Computed values

With DFT (PBEsol), we obtain for Sn at the Σ9 (221)[1-10] symmetric tilt grain boundary in bcc Mo (1.12 at/nm² of solute) (remark: the same calculation in r2SCAN missed its lab check) a segregation energy from its most stable site in bulk Mo (negative if bound) (most stable site) of -1.14 eV. Calculations on Nb transport along the coincidence interface of Mo(110) with TiN(111), Ti-terminated (14:13 surface unit cells, twist angle 0.8°, in-plane strain in TiN of 0.2% and -2.7%) with RPBE (remark: the same calculation in r2SCAN missed its lab check; an idealized interface) yield a segregation energy from its most stable site in bulk Mo (negative if bound) of 0.08 eV. With RPBE, we obtain for Cl diffusion along the coincidence interface of Mo(110) with bcc Ta(110) (matched at 9:8 surface cells, rotated by 19.5°, Ta strained by 1.1% and 1.1%) (remark: the same calculation in r2SCAN missed its lab check; an idealized interface; metastable, as the host can rebuild around the defect; the defect probably lies lower away from the interface; an atom of the conductor has entered the other material) a segregation energy from its most stable site in bulk Mo (negative if bound) of -1.58 eV.